| crystal | space group | case | theory | remark | result |
|---|---|---|---|---|---|
| silver diffusion along the Σ5 (310)[001] symmetric tilt grain boundary in fcc copper | - | - | r2SCAN | this method missed its lab check | E_seg relative to the most stable bulk Cu site (negative = bound) -0.79 eV |
| Si(001)-(2×1):H surface with SB steps of the rebonded type, bare only at the reaction site | - | reaction B(CH3)3(g) → B(CH3)2* + CH3* (dissociative adsorption) at two neighbouring rebonded atoms at a step's foot (bare Si and bare Si), periodic surface cell, 4.73 nm² | r²SCAN+rVV10 | - | d(B–Si) at the TS (bond formed) 2.12 Å; d(C–Si) at the TS (bond formed) 2.29 Å; transition-state interatomic distance of the B–C bond broken in the reaction 1.80 Å; lower limit of the transition-state imaginary frequency 449 cm⁻¹ |
| HgI2 as a crystalline solid | - | molecular crystal, space group Cmc21, 2 formula units per primitive cell | rev-vdW-DF2 | - | mass density 6.444 g/cc; min(a, b, c) 4.597 Å; second-shortest cell length 7.454 Å; longest lattice parameter 13.668 Å; lowest zone-centre optical phonon wavenumber 10 cm⁻¹ |
| gaseous SiH2ClI | - | name: chloroiodosilane | B2GP-PLYP-D3(BJ)//ωB97X-D3(BJ) | - | IE_v 9.92 eV; adiabatic ionization energy 9.66 eV |
| Ru(Me-amd) adsorbed on Ru(10-15) | - | Me-amd: N,N'-dimethylacetamidinate | RPBE//rev-vdW-DF2 | the same calculation in rev-vdW-DF2 missed its lab check | energy of formation from Ru(s), CH4(g), NH3(g) and H2(g) 4.56 eV |
| NiAl | Pm-3m | free-standing 0.74 nm thick (111) film, 9 atomic layers, both faces Al-terminated, with 7.1 Cl atoms/nm² adsorbed in an ordered layer on the top face, 300 K, current along [1-21] | PBEsol on rescaled r²SCAN geometries | not checked against measurements | ballistic Landauer conductance per width 8.80 G₀/nm; ballistic Landauer conductance per cross-sectional area G/A 0.917 ×10¹⁵ S/m²; ballistic conductance per unit area relative to bulk 0.874; (σ/τ)/(σ/τ)_bulk at equal constant τ 0.798; G_bal/G_bal,clean along the same crystal direction 0.925 |
| an isolated pair of neutral Sr atoms | - | lowest electronic state found, spin-unrestricted | scalar-relativistic MP2 | unlike r2SCAN's | net number of unpaired electrons at 0.3 Å 2; net number of unpaired electrons at 0.9 Å 0.00; net number of unpaired electrons at 1.1 Å 0.00; net number of unpaired electrons at 1.2 Å 2; net number of unpaired electrons at 1.3 Å 2; net number of unpaired electrons at 1.4 Å 2 |
| amorphous InGaZnO4 | - | O atom (of a hydroxyl; neighbours In at 2.05 Å (which has 5 O), In at 2.15 Å (6 O); H at 0.999 Å; 1.0 Å from the defect) at an O vacancy holding two H (charge +2; as one H on metal and a hydroxyl; the missing O was bonded to 3 In and 1 Zn; nearest metals Zn at 1.7 Å, In at 2.2 Å, In at 2.3 Å, In at 2.5 Å and Zn at 3.0 Å) | HSE06 on r²SCAN geometries | such values missed their lab check; a learned potential made the glass | ¹⁷O C_Q 5.92 MHz; asymmetry parameter of the nuclear quadrupole interaction 0.36 |
| the gas-phase dissociation BF3(NH3)⁺ (in loosely held pieces) → BF3 + NH3⁺ | - | - | ωB97M-V//ωB97X-D3(BJ) | not checked against measurements | D(0 K) 0.31 eV |
| a-InGaZnO (In:Ga:Zn = 10:1:1) with one O atom replaced by N | - | - | HISS | a learned potential made the glass; not checked against measurements, and a related check on crystals missed; the sites that gave a value needn't be typical | standard deviation σ of the site-resolved reaction energies for filling oxygen vacancies of charge 0 from ½N2 to give defects of charge -1 with the Fermi level at the bottom of the conduction band 0.52 eV; standard deviation σ of the site-resolved reaction energies for filling oxygen vacancies of charge +2 from ½N2 to give defects of charge -1 with the Fermi level at the bottom of the conduction band 0.76 eV |
| Mo | Im-3m | vacancy-trapped carbon, C coordinated by 5 Mo | r2SCAN | - | shortest C-Mo interatomic distance 2.12 Å; distance from C to the nearest ideal Mo lattice site (vacant) 1.30 Å |
| GeSi3 | P-4m2 | Sr replacing Si, chemically ordered alloy, 2g lattice site, coordination shell of 2 Si and 2 Ge with mean radius 2.38 Å, atoms exchanged with the pure elemental phases | HSE06 | not checked against measurements | defect formation energy at mid-gap 3.17 eV; most stable charge state with the Fermi level at midgap 0.00 e; formation energy at the VBM for charge state +1 2.92 eV; formation energy at the VBM for charge state 0 3.17 eV; formation energy at the VBM for charge state -1 3.80 eV; formation energy at the VBM for charge state -2 4.66 eV |
| β-Si3N4 (0001) facet functionalized with NH2 at 6.0/nm² and NH at 6.0/nm² | - | adsorbed product of the step N-H* + B2H6 → N-B2H5* + H2, coverage 0.67 × 10¹⁴ cm⁻² | r²SCAN on r²SCAN+rVV10 geometries | the product may have lower forms | adsorption-induced vacuum level shift ΔE_vac (relative to the surface without adsorbate) 0.54 eV |
| α-Al2O3 | - | O monovacancy, net magnetization 1 μB (q = +1), 0 μB (q = 0) | r²SCAN + one-dimensional multiphonon theory with HSE06 coupling | other routes probably dominate; such values missed their lab check badly, and real capture can be far faster | electron-capture cross section of the +1 charge state at 300 K, direct multiphonon process 1.3e-19 cm²; hole trapping cross-section at 300 K, direct multiphonon mechanism, trap charge 0 before capture 1.7e-22 cm² |
| the gas-phase dissociation SbCl2(NMe2) → SbCl2 + NMe2 | - | - | r²SCAN-D4//ωB97X-D3(BJ) | not checked against measurements | bond dissociation energy D_0 2.17 eV |
| AlIr | Pm-3m | randomly distributed substitutional Ir on Al sites, Al-site fraction 12%, overall site fraction 6.1/100 | PBEsol | a cell changed shape, which a film might not allow | g(EF), electronic density of states per atom at the Fermi level 0.35 states/(eV atom) |
| wurtzite AlN | - | Al self-interstitial, charge +3, atom: N with 5 Al at 1.87 to 2.15 Å, 2.1 Å from the defect | r²SCAN ΔSCF | such values missed their lab check | N 1s core-level shift (CLS) referenced to the ideal bulk crystal 2.30 eV; initial-state N 1s binding-energy shift with respect to the pristine crystal 2.45 eV; final-state term of the N 1s CLS (referenced to the defect-free bulk) -0.15 eV |
| GaS monolayer on a polar α-In2Se3 monolayer | - | (2×2)/(√3×√3)R30° supercell, polar layer strained to match, polarization pointing toward GaS on its tetrahedral side | HSE06 on r²SCAN+rVV10 geometries | not checked against measurements | valence band maximum relative to the vacuum above (at 0.53 of the way from Γ to K in the supercell's folded zone) -5.698 eV; VBM weight on layer 1 from the bottom 100 %; VBM weight on layer 2 from the bottom 0.00 %; E_CBM − E_vac (top-side vacuum, Γ of the supercell BZ) -4.227 eV; CBM weight on layer 1 from the bottom 94 %; CBM weight on layer 2 from the bottom 6 % |
| amorphous indium gallium zinc oxide with an atomic ratio of In:Ga:Zn = 2:2:1 | - | O atom (bonded to 2 In and 2 Ga at 1.86 to 2.31 Å), quenched, defect-free, sample ID 3 | r2SCAN | such values missed their lab check; a learned potential made the glass | ¹⁷O C_Q 3.04 MHz; asymmetry parameter of the nuclear quadrupole interaction 0.62 |
| hydroxylated monoclinic ZrO2(-111) with 4.5 bridging OH nm⁻² | - | reaction O-H* + MoCl5 → O-MoCl4* + HCl at a full inhibitor layer of butanethiol (bound by BuSH + OH* → C4H9S* + H2O; 3.0 per nm²), simulation cell cross-section 1.33 nm² | rev-vdW-DF2//r²SCAN+rVV10 | not checked against measurements; from a constrained structure, not a true saddle | transition-state energy relative to the separated reactants -0.34 eV; activation energy from the adsorbed state 1.75 eV; ETS(inhibited) − ETS(uninhibited), each at its best site 1.36 eV |
| one carbon atom incorporated on the tantalum sublattice of TaSi2 at 0.8 Å below the silicon-terminated (10-12) face | - | off-site relaxation of C | r²SCAN+rVV10 on rescaled rev-vdW-DF2 geometries | the same calculation in rev-vdW-DF2 missed its lab check on pure metals; metastable, as a structure with a displaced host atom lies over 1 eV lower; reference state: a host atom moved far off its site; reference state: metastable, as the impurity lies lower away from the site | E_seg (vs. equivalent site 4.2 Å deep, negative when this site is preferred) -1.53 eV |
| α-cristobalite SiO2 (101) with silanol number αOH = 4.9 nm⁻² (single silanols) | - | C atom (in C4H12NOSi; bonded to 3 H and C; one of 2 alike) of the adsorbed product of the step O-SiH2(NEt2)* + N2O → O-SiH(NEt2)(OH)* + N2 (earlier: SiH2(NEt2)2 binds at O-H and loses NEt2 as HNEt2), coverage 0.61 × 10¹⁴ cm⁻² | PBEsol ΔSCF on r²SCAN+rVV10 geometries | its lab check passed, but had no case like this; the product may have lower forms | C 1s XPS peak position on a binding-energy scale zeroed at the adsorbate-free surface's vacuum level and calibrated with one measured line 290.25 eV |
| In3Pd2 | P-3m1 | - | r2SCAN | not checked against measurements | electron-phonon coupling strength λ 0.247; transport electron-phonon coupling constant λtr along a 0.259; λtr,c 0.245; Allen-Dynes logarithmic average phonon frequency 11.3 meV |
| CH3C(O)CHC(CH2)O adsorbed on the Ni (111) facet | - | - | rev-vdW-DF2 | - | net adsorbate charge (Bader partitioning of the electron density) -0.98 e; ΔWF on adsorption, 0.85 nm² per adsorbate -0.82 eV; highest adsorbate normal-mode frequency (harmonic approximation) 3069 cm⁻¹ |
| freestanding (101)-oriented tetragonal Hf0.5Zr0.5O2 (P42/nmc) thin film with a thickness of 5 cation layers | - | indexed on a 3.6 × 3.6 × 5.2 Å cell, Hf and Zr in alternate planes, with 1 × (3 O replaced by 2 N) on each face per 45 Å² cell | one-shot HSE06 on r²SCAN+rVV10 orbitals and geometries | not checked against measurements; it may have no barrier to the lower form; only metastable | surface formation energy (mean of both faces, relative to the crystal and free NH3 and H2O at 0 K) 2.8 J/m2; total energy referenced to the monoclinic (P21/c) bulk crystal and isolated NH3 and H2O at T = 0 K 922.3 meV per cation; ΔE per 3 O → 2 N substitution (vs. bare film, NH3 in, H2O out, negative if favorable) 4.644 eV; ΔIP vs. bare film (bulk VBM reference, mean of both surfaces) 0.03 eV |
| gaseous SnF4(NH3)⁺ | - | doublet, in loosely held pieces, cation of: amminetetrafluorotin | ωB97X-D3(BJ) | - | ZPE 1.154 eV |
| CH3NH adsorbed on Si-terminated ZrSi2(021) (axes c < a < b) | - | - | RPBE//rev-vdW-DF2 | the same calculation in rev-vdW-DF2 missed its lab check | formation energy referenced to gas-phase CH4, NH3 and H2 0.21 eV |
| monoclinic P21/c ZrO2 doped with 6.25% Ti on the cation sites | - | polar-phase (111) in-plane lattice, ε∥ = 0%, this phase in its lowest-energy epitaxial orientation, single quasirandom Zr30Ti2O64 supercell | LDA | not checked against measurements; the monoclinic phase is strongly distorted | mean static relative permittivity at constant strain 26.2; low-frequency clamped dielectric constant normal to the film, long axis at about 55° and twofold axis at about 55° to the normal, normal within its acute angle 23.2; tr(ε∞)/3 5.39; smallest principal static relative permittivity, strain-clamped 18.1; median principal value of the static relative permittivity tensor, constant strain 25.2; largest principal static εr at constant strain 35.2 |
| Al3Os2 | I4/mmm | migration of a lattice Al atom into a neighboring V_Al site, migration path within the Al 4e sublattice, length 2.68 Å, fractional vector [-0.5, -0.5, 0.11] | LAK + a wind-force scattering model | the same calculation in r2SCAN missed its lab check; its sign is often wrong in transition metals | wind effective charge–resistivity product K for current along the hop direction (negative if the atom is pushed with the electrons) -151 μΩ·cm |
| aqueous conversion of [WO(C4H4O6)(OH)2(H2O)] (distorted octahedral, singlet, ligand bound by 1 alcohol O and 1 carboxyl O, protonated at alcohol O and carboxyl O) to [WO(C4H4O6)(OH)2] (octahedral, singlet, ligand bound by 1 alcohol O, 1 alcohol OH and 1 carboxyl O, protonated at carboxyl O and coordinated alcohol O) | - | balanced by liquid water; ligand, in any protonation state: L-tartrate | ωB97M-V/SMD//B3LYP-D4 with no outer waters | not checked against measurements | ΔG°(25 °C) 7.6 kJ/mol |
| the gas-phase dissociative electron attachment e⁻ + AlBrI2 → AlBrI + I⁻ | - | - | PBE0-D3(BJ)//ωB97X-D3(BJ) | not checked against measurements | 0 K thermochemical threshold energy 0.34 eV |
| H12Si108 model of a-Si:H with 10% H | - | one triplet O2 molecule, most stable site in a single supercell, center 2.39 Å from the nearest unperturbed host atom, shortest guest–host distance d(O–H) = 2.43 Å | PBE0-D3(BJ) on r²SCAN+rVV10 geometries | not checked against measurements; a learned potential made the glass; the search can miss sites where the gas takes an electron or reacts; for the intact gas, which may also react with the glass | incorporation energy E_inc (free-gas reference, negative means bound) 0.00 eV |